Calculated properties

- BaPb2F5I (100) surface [P4/nmm, No. 129], 12.0 Å thick film: PBEsol γ_surf 0.48 J m-2
- BaCaNi (010) surface [P21/m, No. 11], 8.3 Å thick film: r2SCAN γ_surf 0.54 J m-2
- CaY2Au2CuIn3 (110) surface [Amm2, No. 38], 5.4 Å thick film: PET-OMat-S (machine-learned potential) γ_surf 0.98 J m-2
- silver metaborate (110) surface [I-42d, No. 122], 11.5 Å thick film: PBEsol γ_surf 0.43 J m-2
- TiAuZn2 (110) surface [F-43m, No. 216], 8.8 Å thick film: r²SCAN+SOC (remark: doubtful: it includes the strain energy of another functional's geometry) γ_surf 1.33 J m-2
- FeCo4Pt5 (110) surface [Pmmm, No. 47], 8.6 Å thick film: PBEsol γ_surf 2.06 J m-2
- Hf3AuCu2Zn3 (10-10) surface [P-62m, No. 189], 12.0 Å thick film: r²SCAN+SOC (remark: doubtful: it includes the strain energy of another functional's geometry) γ_surf 2.35 J m-2
- HfNi8 [I4/mmm], (110) surface, 10.7 Å film: vdW-DF-C09 (remark: doubtful: it includes the strain energy of another functional's geometry) γ_surf 3.03 J m-2
- Co4Pt3Ni (010) surface [Immm, No. 71], 5.6 Å thick film: r2SCAN γ_surf 2.26 J m-2
- Sr4PbS5 (110) surface [I4/m, No. 87], 6.7 Å thick film: BLYP (remark: doubtful: it includes the strain energy of another functional's geometry) γ_surf 0.60 J m-2
- NaBH4 [P42/nmc], (001) surface, 11.6 Å film: PET-OMat-S+D3(BJ) (machine-learned potential) γ_surf 0.28 J m-2
- Au2Cu2SnBi (100) surface [I4mm, No. 107], 4.2 Å thick film: PBEsol γ_surf 0.83 J m-2
- Fe4PdNi5 (110) surface [Pmmm, No. 47], 6.1 Å thick film: r2SCAN (remark: doubtful: it includes the strain energy of another functional's geometry) γ_surf 2.11 J m-2
- Ga2AlNAs2 [Cm], (010) surface, 7.5 Å film: PBEsol γ_surf 0.64 J m-2
- CoIn5 (100) surface [I4/mcm, No. 140], 10.4 Å thick film: SevenNet-0 (machine-learned potential) γ_surf 0.34 J m-2
- TaMn (110) surface [Pm-3m, No. 221], 6.4 Å thick film: optPBE-vdW (remark: doubtful: it includes the strain energy of another functional's geometry) γ_surf 3.01 J m-2
- Cd2Zn3S3Se2 (11-20) surface [R3m, No. 160], 6.0 Å thick film: PET-OMat-S+D3(BJ) (machine-learned potential) γ_surf 0.53 J m-2
- HfTa5Mo6 [Immm], (001) surface, 13.6 Å film: HSE06 (remark: doubtful: it includes the strain energy of another functional's geometry) γ_surf 2.94 J m-2
- IrAl3 (010) surface [Cmcm, No. 63], 9.5 Å thick film: HSE06 (remark: doubtful: it includes the strain energy of another functional's geometry) γ_surf 1.58 J m-2
- Cu4MnSe4 (001) surface [I-42m, No. 121], 11.1 Å thick film: BLYP (remark: doubtful: it includes the strain energy of another functional's geometry) γ_surf 0.37 J m-2
- half-Heusler TaCoSn (110) surface, 4.2 Å thick film: HSE06 (remark: doubtful: it includes the strain energy of another functional's geometry) γ_surf 2.22 J m-2
- K3NbSe2Te2 (110) surface [Fmm2, No. 42], 12.1 Å thick film: optPBE-vdW (remark: doubtful: it includes the strain energy of another functional's geometry) γ_surf 0.28 J m-2
- HfTi2CrC4 (010) surface [C2/m, No. 12], 7.7 Å thick film: PBEsol γ_surf 3.19 J m-2
- Ba2SnTe3 (11-20) surface [P-3m1, No. 164], 4.8 Å thick film: HSE06 γ_surf 0.28 J m-2
- chalcopyrite silver indium selenide (110) surface, 8.6 Å thick film: PBEsol γ_surf 0.33 J m-2
- TaMn4Al3 (110) surface [P4/mmm, No. 123], 10.6 Å thick film: r2SCAN γ_surf 1.80 J m-2
- SrCu2As2 [P4/nmm], (100) surface, 8.5 Å film: r2SCAN γ_surf 0.80 J m-2
- PtCu3 (0001) surface [P63/mmc, No. 194], 6.3 Å thick film: TM (remark: doubtful: it includes the strain energy of another functional's geometry) γ_surf 1.95 J m-2
- CdZn3Se2Te2 (11-20) surface [P3m1, No. 156], 4.2 Å thick film: LDA (remark: doubtful: it includes the strain energy of another functional's geometry) γ_surf 0.28 J m-2
- ordered Sr0.5Ca0.5Si2 (100) surface [I-4m2, No. 119], 6.5 Å thick film: HSE06 (remark: doubtful: it includes the strain energy of another functional's geometry) γ_surf 0.84 J m-2
- Hf2ZnC (10-10) surface [P63/mmc, No. 194], 14.0 Å thick film: r2SCAN γ_surf 2.19 J m-2
- Ti3VC3 (001) surface [Cmcm, No. 63], 6.5 Å thick film: PBEsol γ_surf 1.95 J m-2